Nb2CS MAX phase in P63/mmc / r2SCAN meta-GGA / current spin polarization P (majority minus minority): 0.0 % / lowest intraband plasma frequency over all polarization directions: 2.95 eV / maximum plasma frequency over all directions: 5.74 eV / ρλ: 11.7 10⁻¹⁶ Ω m² / ρλ figure of merit along the optimum axis: 9.1 10⁻¹⁶ Ω m² / worst-axis ρλ product: 27.9 10⁻¹⁶ Ω m²
YIrGe in Pnma / r2SCAN meta-GGA / current spin polarization P (majority minus minority): 0.0 % / lowest intraband plasma frequency over all polarization directions: 2.11 eV / maximum plasma frequency over all directions: 2.93 eV / ρλ: 29.7 10⁻¹⁶ Ω m² / ρλ figure of merit along the optimum axis: 23.1 10⁻¹⁶ Ω m² / worst-axis ρλ product: 40.3 10⁻¹⁶ Ω m²
Th3Pd5 in P-62m / r2SCAN+rVV10 / current spin polarization P (majority minus minority): 0.0 % / v_F (rms): 4.25 10⁵ m/s / lowest intraband plasma frequency over all polarization directions: 3.07 eV / ρλ: 19.0 10⁻¹⁶ Ω m² / ρλ figure of merit along the optimum axis: 14.4 10⁻¹⁶ Ω m² / worst-axis ρλ product: 22.7 10⁻¹⁶ Ω m²
A15 Zr3Sn in Pm-3n / r2SCAN meta-GGA / current spin polarization P (majority minus minority): 21 % / lowest intraband plasma frequency over all polarization directions: 3.61 eV / maximum plasma frequency over all directions: 3.61 eV / ρλ: 13.3 10⁻¹⁶ Ω m² / ρλ figure of merit along the optimum axis: 13.3 10⁻¹⁶ Ω m² / worst-axis ρλ product: 13.3 10⁻¹⁶ Ω m²
WGa2Ge in P42/mnm / DFT (PBE) / current spin polarization P (majority minus minority): 0.0 %
Y3Sc2In3 in P63/mcm / r2SCAN meta-GGA / current spin polarization P (majority minus minority): -25 % / lowest intraband plasma frequency over all polarization directions: 1.06 eV / maximum plasma frequency over all directions: 2.08 eV / ρλ: 45.5 10⁻¹⁶ Ω m² / ρλ figure of merit along the optimum axis: 24.8 10⁻¹⁶ Ω m² / worst-axis ρλ product: 78.0 10⁻¹⁶ Ω m²
Ba3TlN in Pnma / r2SCAN meta-GGA / current spin polarization P (majority minus minority): 0.0 % / ratio of the largest to the intermediate principal plasma frequency: 1.8
PaRu2Ga in Fm-3m / r2SCAN meta-GGA / current spin polarization P (majority minus minority): 0.0 % / lowest intraband plasma frequency over all polarization directions: 2.03 eV / maximum plasma frequency over all directions: 2.03 eV / ρλ: 44.2 10⁻¹⁶ Ω m² / ρλ figure of merit along the optimum axis: 44.2 10⁻¹⁶ Ω m² / worst-axis ρλ product: 44.2 10⁻¹⁶ Ω m²
Th3Si3Br2 in C2/m / r2SCAN+rVV10 / current spin polarization P (majority minus minority): 0.0 % / v_F (rms): 3.57 10⁵ m/s / lowest intraband plasma frequency over all polarization directions: 0.96 eV / ρλ: 35.7 10⁻¹⁶ Ω m² / ρλ figure of merit along the optimum axis: 19.7 10⁻¹⁶ Ω m² / worst-axis ρλ product: 151.5 10⁻¹⁶ Ω m²
Sc2Cu2In in P4/mbm / r2SCAN meta-GGA / current spin polarization P (majority minus minority): 0.0 % / lowest intraband plasma frequency over all polarization directions: 2.85 eV / maximum plasma frequency over all directions: 5.61 eV / ρλ: 13.1 10⁻¹⁶ Ω m² / ρλ figure of merit along the optimum axis: 7.2 10⁻¹⁶ Ω m² / worst-axis ρλ product: 22.4 10⁻¹⁶ Ω m²
MoTeSe2 in P-6m2 / r2SCAN+rVV10 / current spin polarization P (majority minus minority): 0.0 % / v_F (rms): 6.87 10⁵ m/s / lowest intraband plasma frequency over all polarization directions: 0.79 eV / ρλ: 18.1 10⁻¹⁶ Ω m² / ρλ figure of merit along the optimum axis: 12.5 10⁻¹⁶ Ω m² / worst-axis ρλ product: 173.5 10⁻¹⁶ Ω m²
CsIn3Bi in P4/nmm / r2SCAN+rVV10 / current spin polarization P (majority minus minority): 0.0 % / v_F (rms): 4.67 10⁵ m/s / lowest intraband plasma frequency over all polarization directions: 0.78 eV / ρλ: 27.4 10⁻¹⁶ Ω m² / ρλ figure of merit along the optimum axis: 18.7 10⁻¹⁶ Ω m² / worst-axis ρλ product: 372.3 10⁻¹⁶ Ω m²
Re2C in P63/mmc / DFT (PBEsol) / current spin polarization P (majority minus minority): 0.0 % / ratio of the largest to the intermediate principal plasma frequency: 1.6
Nb4C3 in Pm-3m / r2SCAN+rVV10 / current spin polarization P (majority minus minority): 0.0 %
CsW3O9 in P6/mmm / r2SCAN+rVV10 / current spin polarization P (majority minus minority): 0.0 % / v_F (rms): 8.04 10⁵ m/s / lowest intraband plasma frequency over all polarization directions: 2.83 eV / ρλ: 31.6 10⁻¹⁶ Ω m² / ρλ figure of merit along the optimum axis: 18.4 10⁻¹⁶ Ω m² / worst-axis ρλ product: 49.2 10⁻¹⁶ Ω m²
Sr2NiCu3Ga2 in R3m / r2SCAN+rVV10 / current spin polarization P (majority minus minority): 0.0 % / v_F (rms): 6.98 10⁵ m/s / lowest intraband plasma frequency over all polarization directions: 2.07 eV / ρλ: 12.8 10⁻¹⁶ Ω m² / ρλ figure of merit along the optimum axis: 9.2 10⁻¹⁶ Ω m² / worst-axis ρλ product: 53.8 10⁻¹⁶ Ω m²